According to TM, rhombohedral BaPbZr2O6 (R3, No. 146) (remark: doubtful: it includes the strain energy of another functional's geometry) has an energy of mixing from PbZrO3 and BaZrO3 in the R-3 structure of -8.890 meV/atom.